First-principles data

low-cristobalite SiO₂(101) with 4.9 F per nm², etch step (*O)SiF3 + CH3F(g) → *OCH3 + SiF4(g) (CH3F breaking the last Si-O back bond; once the site has reacted with 2 HF), 1.63 nm² supercell by ωB97M-V//r2SCAN+rVV10 (remark: not checked against measurements) -> E_ads before reaction (negative = bound) -0.43 eV, ΔE (separated reactants → separated products) -0.24 eV, ΔE from separated reactants to adsorbed products, prior to desorption -0.43 eV, desorption energy (E_des) of the gas-phase product 0.20 eV
Si(001)-(2×1):H with non-rebonded SB steps, reaction BCl3(g) + H* → BCl2* + HCl(g) (exchange with a surface group; the two bonds swap partners) at a surface Si atom at a step's edge, 4.73 nm² supercell by rev-vdW-DF2//r2SCAN+rVV10 (remark: not checked against measurements) -> E_ads before reaction (negative = bound) -0.30 eV, energy of the separated products relative to the separated reactants 0.56 eV, energy of the adsorbed products relative to the separated reactants, before desorption 0.38 eV, E_des of the gaseous product 0.18 eV